DFT results

Calculations on AgTaWO$_6$ [R3] with r²SCAN+U yield a cell volume per atom of 12.9 Å^3/atom.